Computed values

Crystal  Symmetry  Functional  Formation enthalpy [eV atom⁻¹]
tetragonal Fe3Co4Ge  P4/mmm, tetragonal  r2SCAN meta-GGA  -0.21
MnTaN  P4/nmm  r2SCAN meta-GGA  -0.78